First-principles data

an unsupported (001) nanosheet comprising 2 cationic layers of orthorhombic Pca21-HfO2 (c is the polar axis, F⁻ adsorption on the positive side and F-for-O substitution on the negative side, each at 1 per 26 Å², sides assigned from the as-cleaved polarization) was studied in one-shot HSE06 on r2SCAN+rVV10 orbitals and geometries (remark: not checked against measurements; the film left that phase as it relaxed, and what it became depends on the search), where its excess energy per surface area (mean of both faces, relative to the crystal and free HF and H2O at 0 K) equals 0.822 J/m² and its energy relative to the bulk monoclinic (P21/c) phase and free HF and H2O at 0 K equals 743.7 meV per cation.

an unsupported (001) nanosheet comprising 4 cationic layers of orthorhombic Pca21-Hf0.5Zr0.5O2 (slab with 2 O replaced per side in a 26 Å² cell (2 F per replaced atom), c as the polar axis, Hf planes alternating with Zr planes, positive/negative faces defined as cut) was studied in r2SCAN on r2SCAN+rVV10 geometries (remark: not checked against measurements; the film left that phase as it relaxed, and what it became depends on the search), where its excess energy per surface area (mean of both faces, relative to the crystal and free HF and H2O at 0 K) equals -1.600 J/m², its energy relative to the bulk monoclinic (P21/c) phase and free HF and H2O at 0 K equals -604.8 meV per cation and its vacuum level at the polarization's positive face minus that at its negative face equals 0.00 eV.

an unsupported (001) nanosheet comprising 6 cationic layers of orthorhombic Pca21-ZrO2 (polar axis [001], (1×2) surface cell of 53 Å² with 1 × (OH⁻ adsorbed on the P+ surface, H⁺ on the P− surface)) was studied in r2SCAN+rVV10 (remark: not checked against measurements; includes the effect of the field from its faces' net charge), where its excess energy per surface area (mean of both faces, relative to the crystal and free H2O at 0 K) equals 1.682 J/m² and its energy relative to the bulk monoclinic (P21/c) phase and free H2O at 0 K equals 501.9 meV per cation.